triclinic AlBr₂I in P1̄; HSE06+D3; calculated minimum direct band gap 4.735 eV
monoclinic Sn₃S₅Se in Cm; HSE06+D3(BJ); calculated minimum direct band gap 2.038 eV; Voigt–Reuss–Hill shear modulus 26.72 GPa; Hill-averaged Young's modulus 66.15 GPa; ν_H 0.238
CaNbNO2 in P4mm; DD-r2SCANH; calculated minimum direct band gap 3.915 eV
trigonal AlGaSeS in P3m1, -3% biaxial strain in the (0001) plane; GW (G₀W₀@r2SCAN); calculated minimum direct band gap 3.649 eV
CaTaNO2 in P4mm; hybrid DFT (HSE06) (remark: doubtful: two programs disagree under PBEsol); calculated minimum direct band gap 3.510 eV; vs experimental value: CaTaNO2 (perovskite, Pnma): band gap = 2.4 eV
rhombohedral Lu₂MgSiO₆ in R3̄; hybrid DFT (HSE06); calculated minimum direct band gap 6.980 eV
rhombohedral RhLuH₆ in R3̄m; SG4; calculated minimum direct band gap 1.778 eV
Hg3S2Se in P63mc; HISS; calculated minimum direct band gap 0.451 eV